Crystal & System & Theory & Remark & Result \\
\hline
amorphous Si3N4 with 4.3 NH2 and 4.3 NH per nm² & etch step (*N)3Si(OH) + H2O(g) + H2O(g) → (*N)2Si(OH)2 + *NH + H2O(g) (H2O breaking the Si-N back bond, with a second H2O as the proton's relay), at the Si that starts bonded to O at 1.65, N at 1.74, N at 1.75 and N at 1.77 Å, whose 1.75 Å bond breaks, 1.16 nm² cell & r2SCAN+rVV10 & one patch of a glass that a learned potential made; one site of one small amorphous model; the surface is metastable, as it has a lower form & Si-O distance at the transition state (a bond that the reaction forms) 1.93 Å; O-H distance at the transition state (a bond that the reaction forms) 1.52 Å; N-H distance at the transition state (a bond that the reaction forms) 1.24 Å; O···H distance in the TS, shorter of the two bonds that break 1.02 Å; O-H distance at the TS (longer of the two bonds cleaved) 1.34 Å; scissile Si–N bond length in the transition structure 1.90 Å \\
α-cristobalite SiO2(101) with 4.9 single silanols per nm² & reaction O-SiMe2Cl* + H2O → O-SiMe2(OH)* + HCl (co-reactant's ligand exchange; following O-H* + SiMe2Cl2 → O-SiMe2Cl* + HCl; the grafted Si is bonded to one O of the surface), 1.63 nm² cell & r2SCAN+rVV10 & - & saddle-point distance R(Si···O) of the bond formed in the reaction 1.94 Å; saddle-point distance R(H···O) of the bond formed in the reaction 1.61 Å; saddle-point distance R(H···Cl) of the bond formed in the reaction 2.16 Å; transition-state O-H bond length, shorter of the two bonds broken 0.98 Å; interatomic O-H distance at the TS for the longer of two bonds that break 1.00 Å; TS bond length of the scissile Si-Cl bond 2.38 Å \\